Q: What does DD-RSH-CAM with spin-orbit coupling give for Be2SeS (I-42d)?
A: The theoretical band gap is 4.13 eV.

Q: What does r2SCANh give for Pb2TiO4 (P42/mbc)?
A: The theoretical band gap is 2.72 eV.

Task: estimate the r2SCAN result for Ba6Bi7O21 (R-3).
Answer: theoretical band gap 0.00 eV

Q: What does r2SCAN give for Lu3GeS2 (C2/c)?
A: The theoretical band gap is 0.00 eV.